{"formula": "(170) TaW2B surface", "sg": "#63", "xc": "r2SCAN meta-GGA", "specific surface energy [J m-2]": 3.58}
{"formula": "(001) CuZn2GaTe4 surface", "sg": "#121", "xc": "r2SCAN meta-GGA", "specific surface energy [J m-2]": 0.46}
{"formula": "WMo6", "sg": "R-3m", "case": "(21-37) surface", "xc": "r2SCAN+D4", "specific surface energy [J m-2]": 3.46}
{"formula": "AuCu3-type YSn3", "sg": "Pm-3m", "case": "(111) surface", "xc": "r2SCAN meta-GGA", "specific surface energy [J m-2]": 0.44}
{"formula": "(100) ZnTaMo3O8 surface", "sg": "#4", "xc": "r2SCAN+U", "specific surface energy [J m-2]": 1.24}
{"formula": "(001) Na2InAlSn4 surface", "sg": "#9", "xc": "r2SCAN+rVV10", "remark": "may be polar", "specific surface energy [J m-2]": 0.71}
{"formula": "Ta10Ga5GeC2", "sg": "Amm2", "case": "(101) surface", "xc": "r2SCAN meta-GGA", "specific surface energy [J m-2]": 2.41}
{"formula": "(012) CuGaS2 surface", "sg": "#29", "xc": "r2SCAN meta-GGA", "specific surface energy [J m-2]": 0.59}
{"formula": "(10-1) Ag2Hg3Ga2S2Cl6 surface", "sg": "#2", "xc": "r2SCAN meta-GGA", "specific surface energy [J m-2]": 0.07}
{"formula": "(100) KNaMg2F6 surface", "sg": "#225", "xc": "r2SCAN+rVV10", "specific surface energy [J m-2]": 0.68}
{"formula": "Sn2As3P", "sg": "Imm2", "case": "(013) surface", "xc": "r2SCAN meta-GGA", "remark": "may be polar", "specific surface energy [J m-2]": 0.41}
{"formula": "(031) AlNbO3 surface", "sg": "#31", "xc": "r2SCAN meta-GGA", "remark": "may be polar", "specific surface energy [J m-2]": 1.77}
{"formula": "(11-2) Tb4FeCr3O12 surface", "sg": "#2", "xc": "r2SCAN+rVV10", "specific surface energy [J m-2]": 1.86}
{"formula": "(010) Ba9Pb16Zr6Ti2O25Se2S14 surface", "sg": "#42", "xc": "r2SCAN meta-GGA", "specific surface energy [J m-2]": 0.21}
{"formula": "Cs2TlAs7", "sg": "P212121", "case": "(210) surface", "xc": "r2SCAN+rVV10", "remark": "perhaps lowered by a distortion", "specific surface energy [J m-2]": 0.27}
{"formula": "(021) SOF2 surface", "sg": "#29", "xc": "r2SCAN+rVV10", "specific surface energy [J m-2]": 0.18}